Simulation summary

[r2SCAN meta-GGA] near-interface As dangling bond backed by Al, Ga and In (one each) in an Al2O3 on As-terminated In0.5Ga0.5As(001) stack, 1.1 Å into the In0.5Ga0.5As from interface 1, the upper As-terminated (001) face of In0.5Ga0.5As against Al2O3, total charge 0, reaction: among the atoms of As• + NH3, a step that breaks As-As and N-H and forms As-H and As-N (remark: one path at one site in one model; a more direct path may be much lower; only H's modes are counted, with one too many at the saddle; not checked against measurements): forward-barrier shift from zero-point motion with hydrogen = -0.144 eV, zero-point energy correction to the forward activation energy, with deuterium = -0.102 eV, ZPE correction to the reverse activation energy (H) = -0.028 eV, ΔZPE‡_rev (D) = -0.020 eV, ZPE correction to the reaction energy (H) = -0.116 eV, zero-point vibrational energy (ZPVE) correction to the energy of reaction, deuterium case = -0.082 eV